Simulation summary

| Formula | Symmetry | Functional | Volume [Å3/atom] |
|---|---|---|---|
| AgTa$_{8}$ | I4/mmm, tetragonal | DFT-HSE06 | 18.0 |